{"formula": "trigonal RbLiTeBr₆", "sg": "P312, no. 149", "xc": "r²SCAN", "average electron effective mass [m_0]": 1.76}
{"formula": "orthorhombic CaMg₃AsSe₂Cl", "sg": "Immm, no. 71", "xc": "PBEsol", "average electron effective mass [m_0]": 0.32}
{"formula": "monoclinic Al₂InGa₂As₅", "sg": "Cm, no. 8", "xc": "HLE16", "average electron effective mass [m_0]": 0.08}
{"formula": "tetragonal BaSrF₄", "sg": "P4/mmm, no. 123", "case": "SL with (m, n) = (1, 1)", "xc": "PBEsol", "average electron effective mass [m_0]": 0.54}
{"formula": "monoclinic PbMnBr₂I₂", "sg": "C2/m, no. 12", "xc": "r2SCAN+D3(BJ)", "remark": "doubtful", "average electron effective mass [m_0]": 1.34}
{"formula": "orthorhombic YCuSnSe₃", "sg": "Ama2, no. 40", "xc": "r²SCAN", "remark": "doubtful", "average electron effective mass [m_0]": 0.54}
{"formula": "rhombohedral CdSrICl₃", "sg": "R3m, no. 160", "xc": "LDA", "average electron effective mass [m_0]": 0.49}
{"formula": "monoclinic K₂PdS₃", "sg": "C2/m, no. 12", "xc": "BLYP", "remark": "doubtful", "average electron effective mass [m_0]": 2.45}
{"formula": "Ga2Al2N3P", "sg": "Cmm2", "xc": "vdW-DF-cx", "remark": "doubtful: the gap is so narrow that the bands may be inverted", "average electron effective mass [m_0]": 0.29}
{"formula": "trigonal SrSn₂Te₃", "sg": "P3̄m1, no. 164", "xc": "r²SCAN", "average electron effective mass [m_0]": 0.19}
{"formula": "rhombohedral InGa₅P₆", "sg": "R3, no. 146", "xc": "PBEsol", "average electron effective mass [m_0]": 0.16}
{"formula": "orthorhombic Ca₃CdO₄", "sg": "Pmmm, no. 47", "xc": "LDA (VWN)", "average electron effective mass [m_0]": 0.34}
{"formula": "Rb2H2S", "sg": "I4/mmm", "xc": "r²SCAN", "average electron effective mass [m_0]": 0.51}
{"formula": "tetragonal MgAlGaSnAs₄", "sg": "I4̄, no. 82", "xc": "PBEsol", "average electron effective mass [m_0]": 0.06}
{"formula": "rhombohedral BeZn₄S₄Te", "sg": "R3m, no. 160", "xc": "HSE06", "average electron effective mass [m_0]": 0.21}
{"formula": "monoclinic Ca₂P₂O₇", "sg": "C2/m, no. 12", "xc": "optB88-vdW", "average electron effective mass [m_0]": 0.50}